First-principles data

Q: What does SCAN+rVV10 give for a neutral Li interstitial defect (Li_i) in MnB2TiO6 (space group R-3, rhombohedral) (40-atom cell)?
A: The computed largest eigenvalue gap in the neighborhood of the Fermi level is 1.442 eV.

Q: What does HSE06 hybrid DFT give for As substituting for Ge (site 1 of 3) in Rh5Ge7 (space group I4mm) (1 in 21)?
A: The near-Fermi-level density of states (DOS, window half-width ≈ 0.4 eV) is 0.284 states/eV per atom.

Q: What does HSE06 hybrid DFT give for a MgZnTe2(010) slab (space group Pna2_1, orthorhombic) (17.7 Å film)?
A: The conduction band minimum below the vacuum level is 3.06 eV.

Q: What does r²SCAN-L give for a MgNiO3(100) slab (space group Pnma, orthorhombic) (10.2 Å film)?
A: The ionisation energy is 6.27 eV.

Task: estimate the HSE06 hybrid DFT result for a CsLiTiF6(11-20) slab (space group P312, trigonal) (5.3 Å film).
Answer: ionisation energy 10.28 eV

Task: estimate the OFR2 result for an Al-on-Ta substitution (Al_Ta) in anti-CdI2-type Ta2C (1 in 18) (remark: doubtful: it includes the strain energy of another functional's geometry).
Answer: substitution energy 1.74 eV

Task: estimate the HSE06 hybrid DFT result for a neutral Cd-on-Hg antisite in Cd4HgZnSe6 (space group P3m1) (48-atom cell, from the pure elements).
Answer: formation enthalpy -0.92 eV

Task: estimate the r²SCAN0 result for a neutral vacancy on the Mg sublattice (V_Mg) in Li2MgSi (space group F-43m, cubic) (64-atom cell) (remark: doubtful).
Answer: net spin magnetization integrated over the cell 4 Bohr magnetons